First-principles data

NaBi2FeO6 [P21] by r²SCAN+U => crystallographic density Dx 7.75 g/cm³, signed distance to the hull of all other phases (positive above) 38 meV per atom